Computed values

GaP, P vacancy, total magnetization (μB): 1 for q = 0, 0 for q = -1 | HSE (remark: one charge is never the lowest (negative U); from an extrapolated curve; such barriers missed their lab check, and real ones can be far lower) | classical activation energy for electron capture at charge 0, from the CC diagram 0.19 eV | hole capture barrier E_b (classical, CCD, initial charge state q = -1) 0.32 eV
SiHCl3 on pristine cubic (bixbyite) In2O3(111), intact molecule, surface coverage 0.56 nm^-2 | RPBE-D3//r²SCAN+rVV10 (remark: not checked against measurements; at best metastable, as a reacted form is lower in r2SCAN+rVV10) | adsorption energy (negative if bound) -0.82 eV
GaSb:Ge (F-43m, N_Ge = 5.5×10²⁰ cm⁻³, 3.12% of Ga sites), ordered neutral dopants, r2SCAN+rVV10 lattice parameters of the pristine host, spin-orbit coupling neglected | r²SCAN (remark: not checked against measurements) | L-valley energy relative to the conduction band minimum in the undoped host 0.194 eV | change from undoped to doped in the band-edge-referenced energy of the L conduction valley 0.013 eV | CBM-referenced energy of the pristine host's conduction valley at 0.81 of the Γ→X path 0.557 eV | change from undoped to doped in the band-edge-referenced energy of the conduction valley 0.81 of the way from the zone centre to X 0.044 eV
hexagonal La2O3(0001), originally bare, after O-to-Cl substitution of 5.8 O per nm² at 2 Cl per replaced O, 1.20 nm² surface cell | r²SCAN+rVV10 (remark: a rebuilt layer, which a real surface needn't reach; from a provisional projection) | mean pre-modification ICOHP of the unbroken back bonds to O for a lifted surface La atom that binds 4 added Cl -3.06 eV | post-modification average ICOHP of the intact back-bonds to O from a raised surface La coordinated to 4 added Cl -4.78 eV